Calculations on tetragonal WNiAl<sub>3</sub> in No. 107 (10 GPa) with rev-vdW-DF2 yield a density of states within about 0.2 eV of the Fermi level of 0.607 states/eV per atom. Calculations on orthorhombic TaWAs<sub>2</sub> in No. 25 (-1.5% [001] uniaxial strain) with BLYP yield a density of states within about 0.2 eV of the Fermi level of 0.397 states/eV per atom and a mean Fermi velocity of 4.529 10⁵ m/s. With PBE, we obtain for LaNi2P2 in I4/mmm (+2% uniaxial strain along [110], other dimensions held) a density of states within about 0.2 eV of the Fermi level of 0.401 states/eV per atom, an energy relative to the unstrained cell of 3.818 meV/atom and a uniaxial stress, positive in tension of 3.952 GPa. Calculations on rock-salt LaSb in Fm-3m (-2% biaxial strain in the (001) plane) with rSCAN yield a density of states within about 0.2 eV of the Fermi level of 0.094 states/eV per atom. Calculations on tetragonal Mn<sub>2</sub>ReCSn in No. 123 ((001) biaxial strain, ε = +0.5%) with PBE yield a density of states within about 0.2 eV of the Fermi level of 0.589 states/eV per atom, a spin polarisation near the Fermi level of -22.61 % and a largest spin moment on one atom of 1.384 μB. Calculations on monoclinic HgPBr in No. 8 ((001) biaxial strain, ε = +0.75%) with LDA yield a density of states within about 0.2 eV of the Fermi level of 0.138 states/eV per atom, an energy relative to the unstrained cell of 1.052 meV/atom and a mean in-plane stress, positive in tension of 1.013 GPa. With LAK, we obtain for monoclinic Ag<sub>2</sub>Sb<sub>2</sub>S<sub>3</sub>Te<sub>3</sub> in No. 8 (remark: doubtful) a density of states within about 0.2 eV of the Fermi level of 0.142 states/eV per atom. With PBEsol, we obtain for tetragonal RbWAs<sub>2</sub>F in No. 123 a density of states within about 0.2 eV of the Fermi level of 0.576 states/eV per atom.